- cubic C4TiV3 (space group No. 221), partner: Zn(0001): a learned potential, on a structure that it relaxed and DFT didn't adhesion work with the zinc (0001) surface predicted by a machine-learned interatomic potential on its own optimized geometry, without DFT optimization 1.34 J m⁻², wetting ratio with Zn(0001) from a machine-learned potential (structure relaxed with that potential, not with DFT) 1.117
- TiNiCu (space group I4mm), partner: Zn(0001): a learned potential, on a structure that it relaxed and DFT didn't adhesion work with the zinc (0001) surface predicted by a machine-learned interatomic potential on its own optimized geometry, without DFT optimization 2.66 J m⁻², wetting ratio with Zn(0001) from a machine-learned potential (structure relaxed with that potential, not with DFT) 2.21, specific interfacial energy with the (0001) face of zinc from an ML force field (geometry optimised by the force field rather than DFT) 0.12 J m⁻²
- orthorhombic Co3FeMn4 (space group No. 71), partner: Zn(0001), face: (0 0 1): a learned potential, on a structure that it relaxed and DFT didn't adhesion work with the zinc (0001) surface predicted by a machine-learned interatomic potential on its own optimized geometry, without DFT optimization 2.99 J m⁻², wetting ratio with Zn(0001) from a machine-learned potential (structure relaxed with that potential, not with DFT) 2.481
- monoclinic AlSnTi6 (space group No. 11), partner: Zn(0001), face: (0 1 0): a learned potential, on a structure that it relaxed and DFT didn't adhesion work with the zinc (0001) surface predicted by a machine-learned interatomic potential on its own optimized geometry, without DFT optimization 2.28 J m⁻², wetting ratio with Zn(0001) from a machine-learned potential (structure relaxed with that potential, not with DFT) 1.896, specific interfacial energy with the (0001) face of zinc from an ML force field (geometry optimised by the force field rather than DFT) 0.38 J m⁻²